Computed values

1. YTi2Al4 (I4/mmm), neutral N interstitial, 28-atom cell, from the pure elements: GGA-PBEsol formation energy -2.0 eV
2. SrPd4Al8 (C2/m, monoclinic), neutral Pd_Al center (10-fold site), vs. pure elements, 26 atoms/cell: PET-OMAD-S (machine-learned potential) formation energy -0.3 eV
3. Hf5TiC6 (P4/mmm, tetragonal), neutral V_Hf center (site 3 of 3), vs. pure elements, 48 atoms/cell: DFT-LDA (remark: doubtful: it includes the strain energy of another functional's geometry) formation energy 10.1 eV
4. ZrCrB (P4/nmm), neutral Zr vacancy, 24-atom cell, from the pure elements: LAK (remark: doubtful: it includes the strain energy of another functional's geometry) formation energy 4.8 eV